Calculated properties

When rock-salt MgO with 4 Sc for Mg and 2 Mg vacancies in 16 formula units (lowest arrangement found, stress-free, space group C2/m, pseudocubic axes a ≤ b ≤ c) is calculated with PBEsol on r2SCAN+rVV10 geometries (remark: not checked against measurements), the site-averaged aa component of the Sc Born effective charge tensor is 3.47 e, the average Sc Born charge Z* parallel to b is 3.47 e, the ⟨Z*_cc⟩ of Sc is 3.53 e, the site-averaged aa component of the Mg Born effective charge tensor is 2.06 e, the average Mg Born charge Z* parallel to b is 2.06 e and the ⟨Z*_cc⟩ of Mg is 2.05 e.